Computed values

compound  symmetry  method  plasma energy ħω_p along a [eV]  plasma energy along the c axis [eV]
BaPt3Cu2  P6/mmm  PBEsol + spin-orbit coupling  2.9  3.0